Computed values

Compound; Space group; System; Theory; Result
CdMgGe2O6; R3; -; MACE-MPA-0 (machine-learned potential); compression modulus 157 GPa
Cu1 Sb1 Te2; R3m, #160; at 4 GPa; PBE; cell volume per atom 24 Å³ per atom
Pb2SSe; R-3m; -; PBE; "elastic modulus C33 74.38 GPa; elastic modulus C44 41.50 GPa; Poisson's ratio (Voigt–Reuss–Hill average) 0.259; polycrystalline longitudinal sound velocity 3.392 km s⁻¹; transverse wave speed cT in a polycrystalline solid 1.935 km s⁻¹; elastic-constant Debye temperature TD 209.5 K"
CdMnSe2; Pm; +2% biaxial strain in the (100) plane; r²SCAN; average electron effective mass 0.17 mₑ
C3 Hf1 Ta1 V1; P-3m1, #164; P-3m1 order with 0% unlike pairs; PBE; "cell parameter a 3.157 Å; unit-cell edge length c 15.25 Å; mass per unit volume 11.26 g/cm³; average nearest-neighbor distance ⟨dNN⟩ 2.203 Å"
O5 Sn1 W1; Pm, #6; +1.8% shear strain between [100] and [010]; PBE; "min. W–1NN distance 1.809 Å; largest W–ligand distance in the first coordination shell 2.074 Å"
Ag1 As4 Li1 Nd2; P-4m2, #115; -; PET-OMat-S (machine-learned potential); cell volume per atom 21 Å³ per atom
FeSi-type RuSi; P213; -; PET-OMat-S (machine-learned potential); minimum optical phonon frequency ω_min at the Γ point (imaginary modes negative) 130.4 cm⁻¹
B2 Co1 V1; I-4m2, #119; at 2.5 GPa; r²SCAN; electronic DOS in a window of about ±0.2 eV centered on the Fermi energy 0.431 states/eV per atom
Si11 Sn1; Cm, #8; at 4 GPa; PBE; cell volume per atom 22 Å³ per atom
Cd1 Se2 Zn1; R3m, #160; +1% biaxial strain in the (0001) plane; Stillinger-Weber (force field); minimum optical phonon frequency ω_min at the Γ point (imaginary modes negative) 72.72 cm⁻¹
In1 N1; -; -4.5% biaxial strain in the (10-10) plane; AM05; "strain energy Es 39.83 meV/atom; average of the two in-plane principal stresses (tension taken as positive) -9.136 GPa"